At the r2SCAN level, YHfPd6 [Fm-3m] shows a mass density of 11.48 g/cm³, an E_hull (compound itself excluded from the hull) of 1 meV atom⁻¹, a cohesive energy per atom of 5.28 eV/atom and a total DOS at the Fermi energy of 0.14 per eV per atom.